Compound & System & Functional & Remark & Result \\
\hline
m-HfO2 (010) slab in vacuum (P21/c, 6 cation layers) & NH groups replacing surface oxygen one for one, 1 per 26 Å² on each face & r2SCAN+rVV10 & not checked against measurements & out-of-plane distance between metal-ion layers 1 and 2, numbered from each free surface and averaged over the two 2.367 Å; out-of-plane distance between metal-ion layers 2 and 3, numbered from each free surface and averaged over the two 2.638 Å; out-of-plane distance between metal-ion layers 3 and 4, numbered from each free surface and averaged over the two 2.573 Å \\
a free-standing (100) film of 6 cation layers cut from polar orthorhombic (Pca21) ZrO2 & polar axis c, with 2 × (O replaced by NH) on each face per 26 Å² cell & r2SCAN+rVV10 & not checked against measurements & out-of-plane distance between metal-ion layers 1 and 2, numbered from each free surface and averaged over the two 2.558 Å; out-of-plane distance between metal-ion layers 2 and 3, numbered from each free surface and averaged over the two 2.646 Å; out-of-plane distance between metal-ion layers 3 and 4, numbered from each free surface and averaged over the two 2.647 Å \\
isolated slab with 2 metal-atom layers built from bulk non-polar Pbcn Hf0.5Zr0.5O2 in the (111) orientation & 4.9 x 5.7 x 5.2 Å reference cell for hkl, interleaved Hf and Zr planes, uncovered surfaces & r2SCAN+rVV10 & not checked against measurements; the film left that phase as it relaxed, and what it became depends on the search & out-of-plane distance between metal-ion layers 1 and 2, numbered from each free surface and averaged over the two 2.808 Å \\
free-standing wurtzite (P6_3mc) ZnO(10-10) slab with 6 cation layers & zero adsorbate coverage & r2SCAN+rVV10 & not checked against measurements & out-of-plane distance between metal-ion layers 1 and 2, numbered from each free surface and averaged over the two 2.703 Å; out-of-plane distance between metal-ion layers 2 and 3, numbered from each free surface and averaged over the two 2.784 Å; out-of-plane distance between metal-ion layers 3 and 4, numbered from each free surface and averaged over the two 2.792 Å \\
free-standing α-Al2O3(0001) slab (corundum, R-3c) with 8 cation layers & indexing cell 4.8 Å × 4.8 Å × 13.0 Å, HCl uptake of 1 per 20 Å² per side & r2SCAN+rVV10 & not checked against measurements & out-of-plane distance between metal-ion layers 1 and 2, numbered from each free surface and averaged over the two 1.996 Å; out-of-plane distance between metal-ion layers 2 and 3, numbered from each free surface and averaged over the two 2.212 Å; out-of-plane distance between metal-ion layers 3 and 4, numbered from each free surface and averaged over the two 2.159 Å; out-of-plane distance between metal-ion layers 4 and 5, numbered from each free surface and averaged over the two 2.157 Å \\
unsupported (001) thin film of brookite-phase TiO2 with 6 cation layers & indexing cell 9.2 Å × 5.4 Å × 5.1 Å, NH3 uptake of 1 per 50 Å² per side & r2SCAN+rVV10 & not checked against measurements & out-of-plane distance between metal-ion layers 1 and 2, numbered from each free surface and averaged over the two 2.525 Å; out-of-plane distance between metal-ion layers 2 and 3, numbered from each free surface and averaged over the two 2.597 Å; out-of-plane distance between metal-ion layers 3 and 4, numbered from each free surface and averaged over the two 2.550 Å \\